Crystal	Space group	Case	Method	Average phonon broadening relative to mode frequency at 300 K from the BTE with a machine-learning force field [%]	Wave-like tunneling fraction of κ$_{L}$ at 300 K from the Boltzmann transport equation with a machine learning potential [%]	4-phonon scattering normalised by total scattering for heat-transporting modes at 300 K (phonon Boltzmann equation, MLFF) [%]	MLIP-BTE mean free path Λ$_{50}$ at 50% thermal conductivity accumulation at 300 K [nm]
Zr2V2C3	C2/m	temperature: 300	Boltzmann equation in PET-MAD, on a structure that the potential relaxed and DFT didn't	0.43	0.26	4.1	66.8